DFT results

## C16 copper dialuminide, Mg-for-Cu substitution (MgCu)
RPBE results
remark: not checked against measurements
lowest principal value of the elastic dipole (positive if it expands the crystal): 7.2 eV
middle principal value of the elastic dipole (positive if it expands the crystal): 7.2 eV
highest principal value of the elastic dipole (positive if it expands the crystal): 8.6 eV

## sapphire (alumina), Mg–H defect pair (Mg_Al–H_i), ground-state structure at each charge state q
HSE results
remark: the pair may not be bound; not checked against measurements
lowest principal value of the elastic dipole (positive if it expands the crystal) (charge -2, Fermi level at the valence band top): -2.9 eV
middle principal value of the elastic dipole (positive if it expands the crystal) (charge -2, Fermi level at the valence band top): 26.3 eV
highest principal value of the elastic dipole (positive if it expands the crystal) (charge -2, Fermi level at the valence band top): 30.1 eV

## anatase TiO2 (I41/amd), vacancy of Ti next to interstitial H, in its lowest form at each charge
DD-r2SCAN results
remark: not checked against measurements
lowest principal value of the elastic dipole (positive if it expands the crystal) (charge -3, Fermi level at the valence band top): -1.2 eV
middle principal value of the elastic dipole (positive if it expands the crystal) (charge -3, Fermi level at the valence band top): 11.3 eV
highest principal value of the elastic dipole (positive if it expands the crystal) (charge -3, Fermi level at the valence band top): 12.8 eV

## alpha-quartz SiO2 (P3221), P on Si's site next to interstitial O, in its lowest form at each charge
DD-r2SCAN results
remark: not checked against measurements
lowest principal value of the elastic dipole (positive if it expands the crystal) (charge +1, Fermi level at the valence band top): -3.8 eV
middle principal value of the elastic dipole (positive if it expands the crystal) (charge +1, Fermi level at the valence band top): -2.2 eV
highest principal value of the elastic dipole (positive if it expands the crystal) (charge +1, Fermi level at the valence band top): 10.3 eV

## alpha-gallium nitride, Fe interstitial (Fe_i), ground-state structure at each charge state q
HSEsol results
remark: not checked against measurements
lowest principal value of the elastic dipole (positive if it expands the crystal) (charge +1, Fermi level at the valence band top): 9.9 eV
middle principal value of the elastic dipole (positive if it expands the crystal) (charge +1, Fermi level at the valence band top): 16.6 eV
highest principal value of the elastic dipole (positive if it expands the crystal) (charge +1, Fermi level at the valence band top): 16.6 eV

## InGaZnO4 (P2/m), Sn on Ga's site next to a vacancy of O, with its cations ordered, in its lowest form at each charge
DD-r2SCAN results
remark: the pair may not be bound; not checked against measurements
lowest principal value of the elastic dipole (positive if it expands the crystal) (charge +3, Fermi level at the valence band top): 10.8 eV
middle principal value of the elastic dipole (positive if it expands the crystal) (charge +3, Fermi level at the valence band top): 18.2 eV
highest principal value of the elastic dipole (positive if it expands the crystal) (charge +3, Fermi level at the valence band top): 32.6 eV

## C54 titanium disilicide (Fddd, No. 70), Sn–vacancy defect pair (SnTi–VTi), most stable configuration on the diffusion path
RPBE results
remark: a rival form or path lies close; not checked against measurements
lowest principal value of the elastic dipole (positive if it expands the crystal): 1.4 eV
middle principal value of the elastic dipole (positive if it expands the crystal): 9.1 eV
highest principal value of the elastic dipole (positive if it expands the crystal): 13.2 eV

## wurtzite aluminum nitride, Al-on-N antisite (AlN), ground-state structure at each charge state q
HSE results
remark: not checked against measurements
lowest principal value of the elastic dipole (positive if it expands the crystal) (charge -1, Fermi level at the valence band top): 24.8 eV
middle principal value of the elastic dipole (positive if it expands the crystal) (charge -1, Fermi level at the valence band top): 27.9 eV
highest principal value of the elastic dipole (positive if it expands the crystal) (charge -1, Fermi level at the valence band top): 35.7 eV

## hafnium oxide (Pca21, No. 29), La-for-Hf substitution (LaHf), ground-state structure at each charge state q
HSE results
remark: not checked against measurements
lowest principal value of the elastic dipole (positive if it expands the crystal) (charge -1, Fermi level at the valence band top): 15.7 eV
middle principal value of the elastic dipole (positive if it expands the crystal) (charge -1, Fermi level at the valence band top): 19.0 eV
highest principal value of the elastic dipole (positive if it expands the crystal) (charge -1, Fermi level at the valence band top): 25.5 eV

## hexagonal lanthanum oxide (P-3m1, No. 164), Zr–vacancy defect pair (ZrLa–VLa), most stable configuration on the diffusion path
GGA-PBEsol results
remark: a rival form or path lies close; not checked against measurements
lowest principal value of the elastic dipole (positive if it expands the crystal) (charge -2, Fermi level at the valence band top): -6.5 eV
middle principal value of the elastic dipole (positive if it expands the crystal) (charge -2, Fermi level at the valence band top): -0.2 eV
highest principal value of the elastic dipole (positive if it expands the crystal) (charge -2, Fermi level at the valence band top): 0.2 eV

## bcc molybdenum, C interstitial (C_i), most stable configuration on the diffusion path
GGA-PBEsol results
remark: this method missed its lab check
lowest principal value of the elastic dipole (positive if it expands the crystal): 8.3 eV
middle principal value of the elastic dipole (positive if it expands the crystal): 8.3 eV
highest principal value of the elastic dipole (positive if it expands the crystal): 26.1 eV

## zinc-blende aluminum arsenide, C–vacancy defect pair (CAs–VAs), ground-state structure at each charge state q
HSE results
remark: not checked against measurements
lowest principal value of the elastic dipole (positive if it expands the crystal) (charge 0): -23.1 eV
middle principal value of the elastic dipole (positive if it expands the crystal) (charge 0): -22.3 eV
highest principal value of the elastic dipole (positive if it expands the crystal) (charge 0): -12.7 eV

## Ta (Im-3m), W on Ta's site next to a vacancy of Ta, in the lowest form on its migration path
GGA-PBEsol results
remark: this method missed its lab check
lowest principal value of the elastic dipole (positive if it expands the crystal): -13.3 eV
middle principal value of the elastic dipole (positive if it expands the crystal): -12.7 eV
highest principal value of the elastic dipole (positive if it expands the crystal): -12.7 eV

## carbon (Fd-3m, No. 227), substitutional Se atom (SeC), ground-state structure at each charge state q
HSE results
lowest principal value of the elastic dipole (positive if it expands the crystal) (charge 0): 14.3 eV
middle principal value of the elastic dipole (positive if it expands the crystal) (charge 0): 49.4 eV
highest principal value of the elastic dipole (positive if it expands the crystal) (charge 0): 49.4 eV

## c-silicon, B–Li defect pair (B_Si–Li_i), ground-state structure at each charge state q
HSE results
lowest principal value of the elastic dipole (positive if it expands the crystal) (charge 0): -8.6 eV
middle principal value of the elastic dipole (positive if it expands the crystal) (charge 0): -6.5 eV
highest principal value of the elastic dipole (positive if it expands the crystal) (charge 0): -6.5 eV

## beta-gallium oxide, Sn–vacancy defect pair (SnGa–VO), ground-state structure at each charge state q
r²SCAN results
remark: not checked against measurements
lowest principal value of the elastic dipole (positive if it expands the crystal) (charge +1, Fermi level at the valence band top): 0.1 eV
middle principal value of the elastic dipole (positive if it expands the crystal) (charge +1, Fermi level at the valence band top): 1.4 eV
highest principal value of the elastic dipole (positive if it expands the crystal) (charge +1, Fermi level at the valence band top): 5.8 eV

## beta-Si3N4 (P63/m), Mg on Si's site, in its lowest form at each charge
HSE results
remark: not checked against measurements
lowest principal value of the elastic dipole (positive if it expands the crystal) (charge -2, Fermi level at the valence band top): 11.5 eV
middle principal value of the elastic dipole (positive if it expands the crystal) (charge -2, Fermi level at the valence band top): 17.7 eV
highest principal value of the elastic dipole (positive if it expands the crystal) (charge -2, Fermi level at the valence band top): 19.8 eV

## wurtzite zinc oxide, N-for-O substitution (NO), ground-state structure at each charge state q
HSE results
remark: not checked against measurements
lowest principal value of the elastic dipole (positive if it expands the crystal) (charge 0): -1.3 eV
middle principal value of the elastic dipole (positive if it expands the crystal) (charge 0): 2.1 eV
highest principal value of the elastic dipole (positive if it expands the crystal) (charge 0): 2.4 eV

## rutile tin dioxide (P42/mnm, No. 136), Co interstitial (Co_i), most stable configuration on the diffusion path
r²SCAN results
remark: the supercell may bias an open shell's anisotropy; not checked against measurements
lowest principal value of the elastic dipole (positive if it expands the crystal) (charge +2, Fermi level at the valence band top): 5.5 eV
middle principal value of the elastic dipole (positive if it expands the crystal) (charge +2, Fermi level at the valence band top): 9.1 eV
highest principal value of the elastic dipole (positive if it expands the crystal) (charge +2, Fermi level at the valence band top): 15.2 eV

## fcc Ir (Fm-3m), Ag on Ir's site next to a vacancy of Ir, in the lowest form on its migration path
RPBE results
remark: the same calculation in PBEsol missed its lab check
lowest principal value of the elastic dipole (positive if it expands the crystal): -7.0 eV
middle principal value of the elastic dipole (positive if it expands the crystal): -4.8 eV
highest principal value of the elastic dipole (positive if it expands the crystal): -3.7 eV

## cubic scandium oxide (Ia-3, No. 206), Cl–vacancy defect pair (ClO–VO), most stable configuration on the diffusion path
GGA-PBEsol results
remark: a rival form or path lies close; not checked against measurements
lowest principal value of the elastic dipole (positive if it expands the crystal) (charge +3, Fermi level at the valence band top): 7.5 eV
middle principal value of the elastic dipole (positive if it expands the crystal) (charge +3, Fermi level at the valence band top): 17.3 eV
highest principal value of the elastic dipole (positive if it expands the crystal) (charge +3, Fermi level at the valence band top): 19.6 eV

## zinc-blende GaAs (F-43m), interstitial Al, in the lowest form on its migration path
GGA-PBEsol results
remark: a rival form or path lies close; the same calculation in r2SCAN missed its lab check
lowest principal value of the elastic dipole (positive if it expands the crystal) (charge +1, Fermi level at the valence band top): 7.7 eV
middle principal value of the elastic dipole (positive if it expands the crystal) (charge +1, Fermi level at the valence band top): 9.2 eV
highest principal value of the elastic dipole (positive if it expands the crystal) (charge +1, Fermi level at the valence band top): 9.2 eV

## 4H-silicon carbide (P63mc, No. 186), Ir-for-Si substitution (IrSi), ground-state structure at each charge state q
r²SCAN results
remark: not checked against measurements
lowest principal value of the elastic dipole (positive if it expands the crystal) (charge -1, Fermi level at the valence band top): 4.5 eV
middle principal value of the elastic dipole (positive if it expands the crystal) (charge -1, Fermi level at the valence band top): 9.7 eV
highest principal value of the elastic dipole (positive if it expands the crystal) (charge -1, Fermi level at the valence band top): 15.2 eV

## zinc-blende indium phosphide, Ge-for-P substitution (GeP), ground-state structure at each charge state q
HSE results
lowest principal value of the elastic dipole (positive if it expands the crystal) (charge 0): 0.0 eV
middle principal value of the elastic dipole (positive if it expands the crystal) (charge 0): 5.1 eV
highest principal value of the elastic dipole (positive if it expands the crystal) (charge 0): 5.1 eV